According to PET-OMat-S (machine-learned potential), a neutral Co vacancy (next to 4 Ga and 4 Mn) in MnCo3Ga2 [P-3m1] (36-atom cell, from the pure elements) has an energy of formation of 0.97 eV. According to r2SCAN-L, a neutral V$_{Se}$ center in AgLaOSe [P4/nmm, no. 129] (32-atom supercell, referenced to the pure elements) (remark: doubtful: it includes the strain energy of another functional's geometry) has an energy of formation of 2.25 eV.